Calculated properties

compound & symmetry & case & functional & remark & result \\
\hline
amorphous Ga-Zn oxide (Ga:Zn = 2:1) & - & O atom (bonded to 3 Ga; 2.77 Å from the defect) at an O vacancy holding one H (charge -1; as H on metal; the missing O was bonded to 3 Ga; nearest metals Ga at 1.5 Å, Ga at 1.7 Å, Ga at 2.1 Å, Zn at 3.6 Å and Ga at 3.6 Å) & HSE06 on r²SCAN geometries & such values missed their lab check; a learned potential made the glass; metals trap two of the electrons & quadrupole coupling C_Q of ¹⁷O 7.05 MHz \\
Si dangling bond (backed by two C and one N) with P substituted for the Si, near the interface of nitrided SiO$_{2}$ on 4H-SiC(11$\bar{2}$0) & - & d = 0.7 Å into 4H-SiC from interface 1 & r2SCAN & one site in one model; one charge is only metastable; the same calculation in HSE06 missed its lab check & transition level above valence band of 4H-SiC (+2/+1) -0.54 eV; transition level above valence band of 4H-SiC (0/-1) 3.60 eV; transition level above valence band of 4H-SiC (0/-2) 3.43 eV; transition level above valence band of 4H-SiC (-1/-2) 3.25 eV \\
gas-phase conversion of WF$_{6}$ to W(CH$_{3}$CH$_{2}$O)F$_{5}$ via protonolysis by CH$_{3}$CH$_{2}$OH with release of HF & - & - & CCSD(T)//ωB97X-D3(BJ) & the same calculation in ωB97M-V missed its lab check on transition metals' reaction enthalpies & reaction enthalpy at 298 K -32.5 kJ/mol \\
HfO2 & Pca21 & Si on Hf's site, net spin 1 μB at charge -1 and 0 μB at charge -2 & r2SCAN & such barriers missed their lab check, and real ones can be far lower & classical capture barrier from the configuration-coordinate curves (electron capture at charge -1) 0.05 eV; Marcus capture barrier (electron capture at charge -1) 0.06 eV; classical capture barrier from the configuration-coordinate curves (hole capture at charge -2) 1.91 eV; Marcus capture barrier (hole capture at charge -2) 2.44 eV \\
Ru at the Σ9 (114)[1-10] symmetric tilt grain boundary in fcc Ir & - & one solute atom per 1.25 nm² & r2SCAN & only its sign was checked against measurements; the parted cell's thin grains changed as it relaxed & Rice-Wang change in the work of separation per solute atom (negative if embrittling) (solute at its most stable site on either fracture surface) -0.11 eV; change in the work of separation per area (solute at its most stable site on either fracture surface) -0.01 J/m² \\
one Nb atom on free-standing single-layer 1T-PtSe$_{2}$ with one Pt atom removed & - & as adsorbed, bottom-side approach & r²SCAN+rVV10 & this method missed its lab check & height above the sheet's mid-plane 0.02 Å \\
substitutional Ga on the Ni site in amorphous Ni$_{50}$Zr$_{50}$ & - & unweighted average over sites & RPBE on r²SCAN geometries & the same calculation in r2SCAN missed its lab check; a learned potential made the glass; only 2 sites gave a value; sites were chosen for an easy hop of the host's atom & activation energy of the vacancy hop relative to Ni's own (barrier difference less binding) -0.06 eV \\
hexagonal La2O3 & P-3m1 & Al on La's site next to a vacancy of O, charge 0, at a 4-fold site of O, C1 but nearly Cs symmetry, local vibrational mode: the 2nd highest of 2 & r2SCAN & may lie within the host's longitudinal optical band & share of the mode's kinetic energy (on an O 1.85 Å from the defect's Al, the highest in share of 3 such) 0.41; share of the mode's kinetic energy (on the defect's Al) 0.26; share of the mode's kinetic energy (on an O 1.85 Å from the defect's Al, the 2nd highest in share of 3 such) 0.09; share of the mode's kinetic energy (on an O 1.85 Å from the defect's Al, the 3rd highest in share of 3 such) 0.05; angle of the motion from the c axis (for the defect's Al) 82 degrees \\
amorphous SiO$_{2}$ layer between (0001)-oriented ruthenium electrodes with an additional 1.1 oxygen atoms per square nanometre & - & Si atom (bonded to 3 O at 1.61 to 1.67 Å and 1 Si at 2.51 Å; 1.2 Å from the defect's centre; 3.5 Å into the amorphous SiO2 from the electrode's outer plane) at an O vacancy (3.8 Å into the amorphous SiO2 from the electrode's outer plane) in a stack & r²SCAN ΔSCF & atoms' shifts narrowly missed their lab check; one small model of the interface; the oxide's binding energies are probably too high & core-level Si 2p binding energy (from the Fermi level, calibrated to one measured line) 102.00 eV \\
non-crystalline In–Ga–Zn oxide with [In]:[Ga]:[Zn] = 3:2:1 & - & O atom (bonded to 3 In and 1 Zn; 3.46 Å from the defect) at an O vacancy with one H 2.8 Å away (charge -1; as H on metal; the missing O was bonded to 4 In; the metals nearest to the vacant site are In at 1.7 Å, In at 2.0 Å, In at 2.2 Å, In at 2.4 Å and Ga at 3.4 Å) & r2SCAN & such values missed their lab check; a learned potential made the glass; it may ionize in a larger cell; metals trap two of the electrons, and in HSE06 such forms are almost never as stable as charge +1 & quadrupole coupling C_Q of ¹⁷O -0.35 MHz; field-gradient asymmetry η 0.82 \\
O vacancy decorated with 2 H atoms near the (001) interface of monoclinic HfO$_{2}$ on amorphous SiO$_{2}$ & - & a-SiO$_{2}$ side of interface 1, d = 6.2 Å & r2SCAN & one site in one model; includes a wider rearrangement of the stack; the passivant doesn't stay bonded at the defect; an unsure charge correction; not checked against measurements & binding energy (positive if bound) relative to 2 separate atoms of interstitial H 3.2 Å into the amorphous SiO2 (Fermi level at the VBM of monoclinic HfO2) 0.88 eV \\
SiO$_{2}$/GaN(1$\bar{1}$00) interface & - & O atom (bonded to 2 Si at 1.66 to 1.85 Å and 1 Ga at 1.93 Å; 4.0 Å from the defect's centre; 0.5 Å into the amorphous SiO2 from the interface) at an O vacancy (charge +2; 1.4 Å into the amorphous SiO2 from the interface) in a stack & PBEsol ΔSCF on HSE06 geometries & atoms' shifts narrowly missed their lab check; one small model of the interface & final-state (screening) part of the O 1s shift (relative to the mean line inside the amorphous SiO2 without the defect) -1.17 eV \\
hydroxylated Al$_{2}$O$_{3}$(0001) of the α phase, with 15.3 bridging OH groups per nm² & - & reaction O-H* + InEt3 → O-InEt2* + C2H6 (first ligand exchange), 1.37 nm² surface cell & r²SCAN+rVV10 & this method missed its lab check on barriers & activation barrier (from the adsorbed state) 1.04 eV; transition-state energy (relative to the separated reactants) -0.39 eV; reverse barrier (from the adsorbed products) 1.76 eV; overall barrier (largest rise from any state to a later one, desorption included) 1.04 eV \\
As dangling bond (backed by two Ga and one As) with added F near the interface of Al2O3 on As-terminated GaAs(001) & - & depth 1.2 Å in GaAs from interface 2, between its lower As-terminated (001) face and Al$_{2}$O$_{3}$ & TASK & one site in one model; shallow levels aren't counted; a lower structure may be missing; the passivant doesn't stay bonded at the defect; the defect moves or rebonds away from this site; its depth differs with its charge & stable charge with the Fermi level at the VBM of GaAs 0.00 e; stable charge with the Fermi level at the CBM of GaAs -2 e \\
cubic scandium(III) nitride & Fm$\bar{3}$m, No. 225 & under uniaxial tension along [111], all other stress components relaxed & RPBE & the same calculation in r2SCAN missed its lab check; in r2SCAN an instability sets in before the peak & ideal tensile strength (first peak of the true stress) 78.5 GPa \\
diamond cubic elemental silicon & Fd$\bar{3}$m, No. 227 & N-O pair (N$_{\mathrm{Si}}$–O$_{\mathrm{i}}$), total magnetization (μB): 1 for q = 0, 0 for q = -1 & r2SCAN & from an extrapolated curve; such barriers missed their lab check, and real ones can be far lower & classical capture barrier from the configuration-coordinate curves (hole capture at charge -1) 0.24 eV \\
O vacancy near the HfO$_{2}$/In-terminated InP(001) interface & - & 0.3 Å into the amorphous HfO2 from interface 1, the upper cation-terminated (001) face of InP against HfO2, at a site bonded to 1 Hf + 2 In & HISS & one site in one model; includes a wider rearrangement of the stack; not converged with the cell's size; a lower structure may be missing; the same calculation in HSE06 missed its lab check & effective correlation energy U (charge +1) -1.20 eV \\
cubic ordered In$_{0.25}$Al$_{0.75}$As & P$\bar{4}$3m, No. 215 & Au replacing In (AuIn), chemically ordered alloy & HSE06 & - & lowest stable charge -2 e \\
reaction RhCl3* → RhCl2* + Cl* on Si-terminated MnP-type RhSi(011) (axes b < a < c) precovered with 12.6 Si per nm² & - & in-plane cell area 1.58 nm² & harmonic transition-state theory on r²SCAN+rVV10//rev-vdW-DF2 & the same calculation in rev-vdW-DF2 missed its lab check on clean surfaces' barriers; the surface itself rearranges; the layer rearranges into a higher form than its reference, and a lower one may exist; the search may have missed a lower arrangement of the layer; only an estimate, as no saddle converged; may be too fast, as any rise to the separated fragments isn't counted & log10 of the reaction probability per collision from the gas (300 °C) 0.0 \\
Si(OH)F$_{2}$–CH$_{3}$ + HF·H$_{3}$O⁺ (aqueous Si–C cleavage, low-k OSG cluster model) & - & associative reaction path, 1 M etchant as a preformed complex, 3 added explicit waters & r²SCAN-D4/SMD//B3LYP-D4 & this method missed its lab check & Gibbs energy of the reactant complex relative to the separated reactants (25 °C) 24.9 kJ/mol; Gibbs energy of the first transition state relative to the separated reactants (Si-F forms and H transfer, 25 °C) 50.3 kJ/mol; Gibbs energy of the intermediate relative to the separated reactants (adduct, 25 °C) 41.9 kJ/mol; Gibbs energy of the second transition state relative to the separated reactants (Si-O forms, Si-C breaks and H transfer, 25 °C) 135.8 kJ/mol; Gibbs energy of the product complex relative to the separated reactants (25 °C) -67.1 kJ/mol \\
interstitial H near the Ge(111)/GeO$_{2}$ interface & - & depth of 1.5 Å in amorphous GeO$_{2}$ from interface 1, 1 O neighbor(s) in charge state +1, 1 O neighbor(s) in charge state -1 & HISS & one site in one model; the H stays a proton, with its electrons on the stack's own atoms; the same calculation in HSE06 missed its lab check & transition level above valence band of Ge (+1/0) 0.60 eV; transition level above valence band of Ge (0/-1) 0.85 eV \\
Cl transfer to the surface (SiCl$_{4}$* → SiCl$_{3}$* + Cl*) on the Si-terminated TaSi$_{2}$(10$\bar{1}$2) slab with a preadsorbed Br layer of 6.5 atoms nm⁻² & - & 1.53 nm² surface supercell & harmonic transition-state theory on r²SCAN+rVV10//rev-vdW-DF2 & the same calculation in rev-vdW-DF2 missed its lab check on clean surfaces' barriers; the barrier may be too high, as the path starts above the reactants' lowest state; the layer rearranges into a higher form than its reference, and a lower one may exist; DFT didn't follow the whole path; may be too fast, as any rise to the separated fragments isn't counted & log10 of the forward rate constant in s⁻¹ (200 °C) -15.0; log10 of the forward rate constant in s⁻¹ (300 °C) -10.3; log10 of the forward rate constant in s⁻¹ (400 °C) -7.0; log10 of the reaction probability per collision from the gas (300 °C, if the layer doesn't block it) -23.0 \\
wurtzite gallium mononitride & P6$_{3}$mc, No. 186 & Sc-vacancy pair (ScGa–VGa), charge -1, spin 1, about Cs symmetry, nucleus: N with 3 Ga at 1.92 to 1.93 Å, with the most spin, mean of 2 alike & r²SCAN on HSE06 geometries & in a test radical the isotropic part was over 25% off the all-electron value & isotropic ¹⁴N hyperfine coupling a 30.2 MHz; axial ¹⁴N hyperfine coupling b (A∥ = a + 2b) 18.3 MHz \\
interstitial O in amorphous Ga-Zn oxide (Ga:Zn = 1:2) & - & mean over sites & HSE06 & a learned potential made the glass; not checked against measurements, and a related check on crystals missed; the RPA puts such levels lower in energy & transition level below conduction band (0/-2) 1.35 eV \\
tetragonal dizinc stannate & P4$_{1}$22, No. 91 & Li replacing Zn (LiZn), at the 4a Wyckoff position, CN = 6 (O), d$_{avg}$ = 2.12 Å, Δμ$_{i}$ = 0 for all exchanged species, referenced to the pure elements & HSE06 & not checked against measurements & formation energy with Fermi level in mid gap 0.34 eV; most stable charge with Fermi level in mid gap -1 e; formation energy with Fermi level at valence band top (charge +1) 0.67 eV; formation energy with Fermi level at valence band top (charge -1) 1.99 eV \\
β-trisilicon tetranitride & - & interstitial Ir (Ir$_{\mathrm{i}}$), charge -2, spin 1/2, about C3h symmetry, nucleus: Si with 4 N at 1.78 to 1.86 Å and 1 Ir at 2.45 Å, 2.45 Å from the atom with the most spin, mean of 3 alike & DD-PBE0 on HSE06 geometries & this charge is never the stable one; the isotropic part lacks core polarization & isotropic ²⁹Si hyperfine coupling a -7.94 MHz; axial ²⁹Si hyperfine coupling b (A∥ = a + 2b) -4.83 MHz \\
gaseous BCl2OH & - & - & ωB97X-D3(BJ) & - & dipole moment 1.81 D \\
HfZrO4 & Pc & Pt on Hf's site, polar orthorhombic phase, Hf and Zr in alternate (001) planes, charge +1, spin 1/2, about C1 symmetry, nucleus: O with 2 Hf at 2.01 to 2.18 Å and 1 Zr at 2.16 Å, 2.76 Å from the atom with the most spin & PBEsol on HSE06 geometries & - & isotropic ¹⁷O hyperfine coupling a -1.95 MHz; axial ¹⁷O hyperfine coupling b (A∥ = a + 2b) -3.36 MHz; quadrupole coupling eQVzz/h of ¹⁷O 1.29 MHz; net spin on the atom (in its Voronoi cell) 0.020 electrons \\
water-induced B-N bond scission in the B(OH)$_{2}$-NHBH$_{2}$ model cluster for boron nitride, aqueous phase & - & 3 additional explicit water molecules, pure water, associative mechanism & PBE0-D3(BJ)/SMD//B3LYP-D4 & this method missed its lab check; the change with temperature is unreliable; a lower path may exist & log10 of the Eyring rate per bond in s⁻¹ (80 °C, in pure water) -2.3; log10 of the Eyring rate per bond in s⁻¹ (160 °C, in pure water) -0.9 \\
sinoite (disilicon dinitride oxide) & - & interstitial Ni (Ni$_{\mathrm{i}}$), in the lowest-lying minimum on its diffusion path & r2SCAN & a rival form or path lies close; not checked against measurements & lowest principal value of the elastic dipole (positive if it expands the crystal) (charge 0) -2.3 eV; middle principal value of the elastic dipole (positive if it expands the crystal) (charge 0) 0.2 eV; highest principal value of the elastic dipole (positive if it expands the crystal) (charge 0) 0.7 eV \\
an extra He atom in amorphous WN & - & mean over cells, no tunneling & PBEsol + harmonic transition-state theory on rescaled r²SCAN geometries and vibrations & not checked against measurements; for H in metallic glasses such barriers are mostly above the measured ones; a learned potential made the glass; may be off by several orders of magnitude & log10 of the diffusivity in m²/s (25 °C) -57.4; log10 of the diffusivity in m²/s (100 °C) -47.1; log10 of the diffusivity in m²/s (400 °C) -29.0 \\
Zr/Ag(100) (single adatom) & - & - & transition-state theory on r²SCAN+rVV10 & this method missed its lab check on barriers; the prefactor is assumed, and may be tenfold off & rate per path of exchange with a surface atom (25 °C) 130000 s⁻¹; rate per path of exchange with a surface atom (100 °C) 4e+06 s⁻¹; rate per path of exchange with a surface atom (250 °C) 2e+08 s⁻¹; rate per path of exchange with a surface atom (400 °C) 1.7e+09 s⁻¹ \\